{"formula": "AbC AbC stacking configuration of the parallel SnSe2-on-ZrSe2 bilayer", "case": "sites labeled bottom to top, uppercase for anions and lowercase for cations, strained to the same lattice parameter", "xc": "rev-vdW-DF2", "remark": "not checked against measurements", "valence band maximum with respect to the top-surface vacuum level [eV]": -5.885, "conduction band edge with respect to the vacuum level above the slab [eV]": -5.509}
{"formula": "the gas-phase reaction TeMe2 + H2O → TeMe(OH) + CH4", "xc": "r²SCAN-D4//PBE0-D3(BJ)", "remark": "not checked against measurements", "ΔH_rxn at 298 K [kJ/mol]": 8.3}
{"formula": "interstitial hydrogen in amorphous InGaZnO4", "case": "charge -1, H coordinated by Ga at 1.60 Å and Zn at 1.77 Å, nearest-neighbour O of H at 2.64 Å", "xc": "r2SCAN meta-GGA", "remark": "a learned potential made the glass; this method's wavenumbers just missed their lab check", "largest harmonic wavenumber of the hydrogen vibrations [cm⁻¹]": 1775, "QTAIM charge of H [e]": -0.43}
{"formula": "bare TiN(100)", "case": "C atom (in C2H6N; bonded to 3 H and N; one of 2 alike) of the adsorbed product of the step HfCp(NMe2)3 → Hf(C5H5)(NMe2)2* + NMe2*, coverage 0.86 per nm²", "xc": "r²SCAN ΔSCF on r²SCAN+rVV10 geometries", "remark": "not checked against measurements; the program warned about the relaxation's electronic state; the product may have lower forms; the hole is probably overscreened in this small cell", "ΔE_B(C 1s) relative to gas-phase CpHf(NMe2)3 (C bound to 3 H and N), with Φ of the adsorbate-free surface added to the adsorbate's E_B [eV]": -1.81, "final-state (screening) part of the C 1s shift (relative to C bonded to 3 H and N in gaseous HfCp(NMe2)3, after adding the adsorbate-free surface's work function) [eV]": -1.80}
{"formula": "the gas-phase reaction [Bi(OH)3]2 → 2 Bi(OH)3", "xc": "a collision-limit estimate on PBE0-D3(BJ)", "remark": "not checked against measurements", "log₁₀ of the upper-bound high-pressure-limit rate coefficient in s⁻¹ at 200 °C": 10.1, "log₁₀ of the upper-bound high-pressure-limit rate coefficient in s⁻¹ at 300 °C": 11.7, "log₁₀ of the upper-bound high-pressure-limit rate coefficient in s⁻¹ at 400 °C": 12.8}
{"formula": "formation of [Ga(C3H5O3)(H2O)4]²⁺ and 2 H2O from [Ga(H2O)6]³⁺ and C3H5O3⁻ in aqueous solution", "case": "ligand, in any protonation state: L-lactate", "xc": "ωB97M-V/C-PCM//B3LYP-D4 with no outer waters", "remark": "the same calculation in ωB97M-V/SMD missed its lab check", "log10 K_assoc at T = 25 °C": 19.1}
{"formula": "vapor-phase ligand metathesis of AlF3 with Si2H6 giving AlHF2 and SiH3SiH2F", "xc": "transition-state theory with Eckart tunneling on PW6B95-D3(BJ)//ωB97X-D3(BJ)", "remark": "not checked against measurements", "log10 of the bimolecular rate constant in cm³/(molecule·s) at 100 °C (high-pressure limit)": -17.6, "log10 of the bimolecular rate constant in cm³/(molecule·s) at 200 °C (high-pressure limit)": -16.8, "log10 of the bimolecular rate constant in cm³/(molecule·s) at 300 °C (high-pressure limit)": -16.2, "log10 of the bimolecular rate constant in cm³/(molecule·s) at 400 °C (high-pressure limit)": -15.8}
{"formula": "gaseous Ti(OH)", "xc": "r²SCAN-D4//PBE0-D3(BJ)", "remark": "a ground state's spin is unsure", "energy of the BS doublet above the quartet [kJ/mol]": 33.9}
{"formula": "WC", "sg": "P-6m2", "case": "freestanding (0001) thin film (t = 1.28 nm), 9-layer slab, W-terminated on both sides", "xc": "RPBE on rescaled r²SCAN geometries", "N(E_F) [states/(eV atom)]": 0.189}
{"formula": "TaSi2", "sg": "P6222", "case": "off-center H on the Si site", "xc": "LAK + defect scattering theory", "remark": "not checked against measurements; another form has nearly the same energy", "average residual resistivity per at.% over crystal directions, dilute limit [μΩ cm per at.%]": 35.2}
{"formula": "a-Al2O3 (7.2 OH/nm²)", "case": "MoO2Cl2 adsorbed on a full inhibitor layer of dichlorodimethylsilane (bound by SiMe2Cl2 + H* → SiC2H6Cl* + HCl; 3.6 per nm²), less one molecule per cell,, at a gas pressure of 10 Pa, in a 1.11 nm² simulation cell", "xc": "transition-state theory on optB88-vdW//r²SCAN+rVV10", "remark": "not checked against measurements; one patch of a glass that a learned potential made; the slab has a lower form; with estimated vibrations", "log10 θ_eq of the intact molecule at 400 °C, neglecting reactions": -7.4}
{"formula": "amorphous Hf2Si2O5N2", "case": "reaction Hf-O + HF → Hf-F + H-O of one molecule with one Hf-O bond, at one 1.89 Å bond picked as typical, with the attacked Hf bonded to 3 O and 2 N, and the leaving O to 1 Si and 1 Hf at an angle of 157° to the bond", "xc": "r²SCAN+rVV10", "remark": "barely checked against measurements; a learned potential made the glass; probably about 0.2 eV too low, to judge by coupled cluster on molecules; the search is unsure in glasses with a metal; the attacked bond doesn't fully break", "transition state energy E_TS (referenced to the free gas and pristine glass) [eV]": 0.32, "E_a (from the molecule's lowest state next to the bond) [eV]": 0.94}
{"formula": "Si-doped wurtzite Al0.75Sc0.25N with Si on 6.25% of cation sites and charge-compensating vacancies on 2.08% of cation sites", "case": "unstressed, disorder represented by a single Al32Sc12Si3N48 quasirandom cell", "xc": "r²SCAN+rVV10", "mean Born effective charge of nitrogen at right angles to the c axis [e]": -2.70, "mean Born dynamical charge of N along [0001] or [001] (c axis) [e]": -2.85}
{"formula": "dissociation of H from adsorbed BH2OC(CF3)(CHC(CF3)(O)), leaving BHOC(CF3)(CHC(CF3)(O))* with H* also adsorbed, at Rh(211)", "xc": "harmonic transition-state theory on rev-vdW-DF2", "remark": "this method missed its lab check on barriers", "base-10 logarithm of the forward reaction rate constant in s⁻¹ at 200 °C": 11.6, "base-10 logarithm of the forward reaction rate constant in s⁻¹ at 300 °C": 11.9, "base-10 logarithm of the forward reaction rate constant in s⁻¹ at 400 °C": 12.2, "log10 k_b (s⁻¹ per site, unit coverages) at 300 °C": 7.8, "log10 of the reactive sticking coefficient at 300 °C": 0.0}
{"formula": "wurtzite AlN with Ga on 16.7% of the cation sites and Y on 16.7% of the cation sites", "case": "stress-free, one quasi-random Al32Ga8Y8N48 cell", "xc": "r²SCAN+rVV10", "mass density [g/cm³]": 4.187, "effective polar phonon frequency (⊥ c) [cm⁻¹]": 579, "effective polar phonon frequency along c [cm⁻¹]": 511}
{"formula": "supported Mo2 cluster on SiO2(101) in the α-cristobalite phase, terminated with 4.9 Si-H groups/nm²", "case": "lowest-energy flat-lying configuration", "xc": "r²SCAN+rVV10", "min. d(Mo–Mo), intracluster [angstrom]": 2.01, "shortest distance to a surface O atom [angstrom]": 2.63, "q_B(cluster) [e]": 0.10, "sum of the Hirshfeld spin moments of the cluster atoms [μ_B]": 0.1, "adhesion energy relative to the free cluster frozen in its supported geometry (positive = bound) [eV]": 0.43}